| formula | symmetry | functional | result |
|---|---|---|---|
| ReSi | P2<sub>1</sub>3, #198 | DFT (PBEsol) | shear modulus 103 GPa; Young's modulus E 274 GPa |
| Zr<sub>2</sub>GeO<sub>6</sub> | P321, #150 | hybrid DFT (HSE06) | calculated minimum vertical gap between the valence and conduction bands 5.15 eV |
| NaLiHgZnGa<sub>2</sub>S<sub>6</sub>(130) | C2, #5 | DFT (r2SCAN) | surface energy σ 0.38 J m-2 |
| PdSn<sub>2</sub>(101) | Cmce, #64 | DFT (r2SCAN) | surface energy σ 0.59 J m-2 |
| NaB3C2N2 | P-6 | DFT (r2SCAN) | formation energy from the elements -0.76 eV/atom |
| Ca<sub>3</sub>HfP<sub>2</sub>Se<sub>2</sub> | R-3m, #166 | r²SCAN+rVV10 | bulk elastic modulus 72 GPa |
| LaPrF<sub>6</sub> | P321, #150 | DFT (r2SCAN) | average volume per atom 13.4 Å³ per atom |
| LiMgInTe<sub>3</sub> | P1, #1 | HSEsol | formation energy from the elements -0.81 eV/atom |
| CaMg<sub>30</sub>CrO<sub>32</sub> | P4/mmm, #123 | r²SCAN+U | largest atomic magnetic moment 3.16 μB; saturation magnetic polarisation J<sub>s</sub> 0.08 T; energy of the lowest non-ferromagnetic order relative to the ferromagnetic state 1 meV per magnetic atom |
| Sr<sub>2</sub>Cu<sub>3</sub>TaO<sub>6</sub> | P6<sub>3</sub>/mcm, #193 | DFT (r2SCAN) | theoretical density 5.56 g cm⁻³; energy above the convex hull of competing phases 51 meV atom⁻¹; cohesive energy of the solid 5.55 eV/atom |
| SrTeO<sub>4</sub> | Pbcn, #60 | r²SCAN+rVV10 | magnetic moment per atom 0.00 μ_B/atom |
| Na6Ba2SrTe6 | R-3 | r²SCAN+rVV10 | formation energy from the elements -1.49 eV/atom |